Computed values

PBE0-D3(BJ)/SMD//B3LYP-D4 gives the aqueous cleavage of the Zn-O bond of Zn(OH)(H2O)2-OZn(OH)(H2O)2 (a cluster model of an oxide of In, Ga, Zn or Sn, such as IGZO or ITO) by acid hydrolysis with H3O⁺ (3 additional explicit water molecules, 1 M etchant, hydrolysis) (remark: this method missed its lab check; the change with temperature is unreliable; a structure keeps a stray imaginary mode; the metal has fewer neighbors than in many solids, so may react far more easily than its film; the metal may hold too few waters; ωB97M-V's barriers on metals are below measured ones; forms with a further bridge, which can be much lower, were left out) a log10 of the Eyring rate per bond in s⁻¹ (80 °C, 1 mol/L of etchant) of 8.5 and a log10 of the Eyring rate per bond in s⁻¹ (160 °C, 1 mol/L of etchant) of 9.3.
RPBE//rev-vdW-DF2 gives the reaction Ru(cod)(CO)* → Ru(cod)* + CO* on Ru(0001) (cod: 1,5-cyclooctadiene) (remark: an earlier saddle may be higher) an activation barrier from the adsorbed reactant of 0.53 eV.
scalar-relativistic Hartree-Fock gives an isolated P⁰–Re⁰ atom pair (lowest-energy electronic solution found, vs. two non-interacting atoms) (remark: not checked against measurements; lacks spin-orbit coupling, which matters here) an interaction energy (1.5 Å apart) of 13.77 eV, an interaction energy (1.6 Å apart) of 8.329 eV, an interaction energy (1.8 Å apart) of 2.795 eV and an interaction energy (2 Å apart) of 0.537 eV.
LDA predicts that a bilayer of α-In2Se3-type Ga2Se3 (fourfold side down) in AbBcA AbBcA stacking (sites labeled bottom to top, uppercase for anions and lowercase for cations) (remark: not checked against measurements; rough, as the gap is nearly or fully closed) has an energy relative to AbBcA BcCaB stacking of 73.84 meV per unit cell, an interlayer spacing between the facing atomic planes of 3.812 Å and an electrostatic potential step (vacuum above minus below) of -2137.0 mV.
r2SCAN+rVV10 predicts that cubic zinc-blende (F-43m) AlN with 12.5% O on the anion sublattice and compensating cation vacancies on 4.17% of cation sites (unstrained Al46N42O6 supercell) has an effective coordination number of Al of 4.0, a mean bond length of Al of 1.877 Å, an effective coordination number of N of 4.0, a mean bond length of N of 1.886 Å, an effective coordination number of O of 2.8 and a mean bond length of O of 1.800 Å.
r2SCAN+rVV10 predicts that (2,4-dimethylpentadienyl)(ethylcyclopentadienyl)ruthenium adsorbed on a full inhibitor layer of bis(dimethylamino)dimethylsilane (bound by SiMe2(NMe2)2 + H* → SiC4H12N* + C2H7N; 2.1 per nm²) on OH-terminated amorphous SiO2 (4.1 OH nm⁻²) (A = 1.45 nm² per cell) (remark: one patch of a glass that a learned potential made; the slab has a lower form) has a shortest distance from the molecule's H to the surface's Si of 3.07 Å, a height of the precursor's Ru above the undisturbed layer's top heavy atom of 1.3 Å and a net Bader charge of the adsorbed molecule of 0.00 e.
HSE06 gives Nb_i in c-elemental silicon (charge 0, spin 1/2, about C3v symmetry, nucleus: Nb with 10 Si at 2.45 to 2.81 Å, part of the defect and with the most spin) (remark: not checked against measurements; sensitive to the k-mesh) a quadrupole coupling eQVzz/h of ⁹³Nb of -19.6 MHz and a field-gradient asymmetry η of 0.00.
r2SCAN + SOC predicts that LaAuSb2 (space group P4/nmm) (r2SCAN structure) (remark: without dispersion, so weakly bound layers or chains may lie too far apart) has a product ρλ of resistivity and mean free path (constant mean free path, along a) of 18.4 ×10⁻¹⁶ Ω m², a product ρλ of resistivity and mean free path (constant mean free path, along c) of 207 ×10⁻¹⁶ Ω m² and a product ρλ of resistivity and mean free path (constant mean free path, from the conductivity's mean over directions) of 26.4 ×10⁻¹⁶ Ω m².
r2SCAN+rVV10//rev-vdW-DF2 gives Mo(cyclo-C(CH2)CHCHCHCHCH)* → Mo* + cyclo-C(CH2)CHCHCHCHCH* on Mo(110) (remark: the same calculation in rev-vdW-DF2 missed its lab check) an activation barrier from the adsorbed reactant of 0.65 eV.
rev-vdW-DF2 predicts that NiCp(NO) adsorbed on Ni/Si-terminated NiSi(010) (axes b < a < c) has a longest C-C bond length within the adsorbate of 1.44 Å, a Ni-N bond length within the adsorbate of 1.92 Å and a N-O bond length within the adsorbate of 1.51 Å.
HSE06 ΔSCF on r2SCAN+rVV10 geometries gives a surface F atom (bonded to Al, and to Hf of the adsorbate; 0.5 Å below the adsorbate-free surface's top heavy atom; one of 2 alike) beside reacted HfCl4 (split into Cl3Hf (on F and O) and Cl (on Al)) on amorphous Al2O3 bearing 7.2 fluorine atoms per square nanometer (coverage = 0.90/nm2) (remark: its lab check passed, but had no case like this; one small patch, and a learned potential made the glass; the surface is metastable, as it has a lower form; other products may be lower) a core-level F 1s binding energy (from the vacuum level of the adsorbate-free surface, calibrated to one measured line) of 693.03 eV.
PBEsol gives aluminum atoms randomly occupying tantalum lattice sites in TaC (tantalum monocarbide) (space group Fm-3m) (Ta-site fraction 12%, overall site fraction 5.8/100) a root-mean-square displacement of the atoms from their lattice sites of 0.03 Å and a largest principal strain against the perfect crystal at equal volume (in any cell, uncertain by up to 2 points) of 0.1 %.
transition-state theory on r2SCAN+rVV10 gives MoO2Cl2 adsorbed on a full inhibitor layer of (dimethylamino)trimethylsilane (bound by SiMe3(NMe2) + H* → SiC3H9* + C2H7N; 3.4 per nm²) on OH-terminated amorphous InGaZnO4 (6.9 OH nm⁻²) (supercell area 1.16 nm², p_gas = 10 Pa) (remark: not checked against measurements; one patch of a glass that a learned potential made; the slab has a lower form; with estimated vibrations) a log10 of the equilibrium fractional coverage by the intact molecule, ignoring reactions (400 °C) of -10.9.
PBEsol gives Li2CuSn2 (space group I41/amd) (r2SCAN structure) a ballistic conductance per area (across the (001) plane) of 0.397 ×10¹⁵ S/m², a ballistic conductance per area (across the (100) plane) of 0.454 ×10¹⁵ S/m², a ballistic conductance per area (across the (110) plane) of 0.461 ×10¹⁵ S/m², a ballistic conductance per area (across the (101) plane) of 0.455 ×10¹⁵ S/m² and a ballistic conductance per area (across the (111) plane) of 0.461 ×10¹⁵ S/m².
rev-vdW-DF2//r2SCAN+rVV10 gives the reaction Si(nPr)(OMe)3 → Si(nPr)(OMe)2* + OMe* (Si(nPr)(OMe)3 = trimethoxy(propyl)silane) on hydroxylated monoclinic ZrO2 (-111) surface with a bridging OH density of 4.5 nm⁻² (A = 1.33 nm² per cell) (remark: r2SCAN+rVV10 missed its lab check on barriers) a transition-state energy (relative to the separated reactants) of -1.21 eV.
r2SCAN-D4//rev-vdW-DF2 gives the sublimation of NbOCl3 (infinite chains, sp. gr. P-421m, primitive cell containing 4 f.u.) (remark: the same calculation in rev-vdW-DF2 missed its lab check on differences between like compounds) a static sublimation energy (no vibrations) of 115.5 kJ/mol, a sublimation enthalpy at 298 K of 111.3 kJ/mol and a D4 dispersion part of the static sublimation energy of 30.5 kJ/mol.